Simulation summary

gray As (R-3m), sheet, 3 layers; r²SCAN+D3(BJ); cleaving energy 0.51 J/m²
gallium selenide (GaSe), freestanding sheet, biaxially strained in-plane by +2%; HSE06; ionization energy 6.15 eV